Simulation summary

optB88-vdW//r²SCAN+rVV10 gives the reaction C4H12NOSi* + H* → C4H13NOSi at a full inhibitor layer of bis(dimethylamino)dimethylsilane (bound by SiMe2(NMe2)2 + H* → SiC4H12N* + C2H7N; 2.0 per nm²) on amorphous MoO3 with 4.1 OH/nm² (model of the native oxide on Mo) (surface cell area 1.46 nm²) (remark: r2SCAN+rVV10 missed its lab check on layers' densities and losses; one patch of a glass that a learned potential made) an Ea of 1.60 eV and a reaction energy to the separated products of 2.20 eV. rev-vdW-DF2//r²SCAN+rVV10 predicts that the reaction Ru(C5H5)* + H2 → RuH* + CpH on amorphous Al2O3, 7.2 OH per nm², after the RuCp2 reaction O-H* + RuCp2 → O-Ru(C5H5)* + CpH (surface cell area 1.11 nm²) (remark: not checked against measurements; a bond of the adsorbed molecule is much longer than in the gas; a lower path may exist; one patch of a glass that a learned potential made; the slab has a lower form) has an activation barrier from the adsorbed state of 1.24 eV. r²SCAN+rVV10 predicts that the reaction MoH2(C5H5)* + H2 → MoH3* + CpH on Si(100)-(2×1), with one H on each dimer atom, carrying the product of Si-H* + MoCp2H2 → Si-MoH2(C5H5)* + CpH (surface cell area 1.18 nm²) (remark: not checked against measurements; a barrierless path may exist; a higher saddle may lie on the way; the precursor's own reaction is doubtful; the saddle covers only part of the step) has an activation barrier from the adsorbed state of 1.40 eV and an apparent barrier (transition state vs. separated reactants) of 1.37 eV. ωB97M-V//r²SCAN+rVV10 gives the reaction Mo(CO)5* + H2 → Mo(CO)4(H2)* + CO on a-HfO2 surface (6.7 OH·nm⁻²) after conversion of Mo(CO)6 to Mo(CO)5* with CO evolution (surface cell area 1.19 nm²) (remark: not checked against measurements; one patch of a glass that a learned potential made; the ligand could probably leave far faster unaided) an activation barrier from the adsorbed state of 1.00 eV and an apparent barrier (transition state vs. separated reactants) of 0.87 eV. optB88-vdW//r²SCAN+rVV10 gives the reaction [C6H6N]* + MoCl5 → Cl* + [C6H6N]MoCl4 at a full inhibitor layer of aniline (bound by aniline + OH* → C6H6N* + H2O; 4.9 per nm²), less one molecule per cell, on hydroxylated wurtzite ZnO(0001), with 5.6 bridging OH per nm² (1.44 nm² cell) (remark: not checked against measurements; from a constrained structure, not a true saddle; the adsorbed precursor is ionized, so this holds only at about one per cell; the polar slab has an unscreened field; the reference layer relaxed to a lower form) an activation barrier from the adsorbed state of 1.70 eV. RPBE//r²SCAN+rVV10 gives the reaction C4H10N* → C4H8 + NH2* at a full inhibitor layer of butylamine (bound by BuNH2 → C4H10N* + ½ H2; 5.6 per nm²) on bare TiN(100) (1.78 nm² cell) (remark: r2SCAN+rVV10 missed its lab check on layers' densities and losses) an Ea of 2.47 eV, a ΔE_rxn to the adsorbed products of 0.00 eV, a reaction energy to the separated products of -0.44 eV and an energy cost of desorbing the volatile by-product of -0.44 eV. r²SCAN+rVV10 predicts that the reaction RuCpEt(CO)2 → Ru(C5H5)Et(CO)* + CO* (RuCpEt(CO)2 = dicarbonyl(cyclopentadienyl)(ethyl)ruthenium) on disordered RuO2 on Ru(0001) with an OH density of 3.8 nm⁻² (ruthenium native-oxide model) (surface cell area 1.57 nm²) (remark: this method missed its lab check on barriers; one patch of a glass that a learned potential made) has an activation barrier from the adsorbed state of 1.25 eV and an apparent barrier (transition state vs. separated reactants) of 0.13 eV. optB88-vdW//r²SCAN+rVV10 gives the reaction C8H20NSi* → CH2* + C7H18NSi* at a full inhibitor layer of butyl(dimethylamino)dimethylsilane (bound by SiMe2(nBu)(NMe2) → SiC8H20N* + ½ H2; 2.0 per nm²) on bare Mo(110) (1.54 nm² cell) (remark: r2SCAN+rVV10 missed its lab check on layers' densities and losses; an unconfirmed saddle) an Ea of 0.36 eV.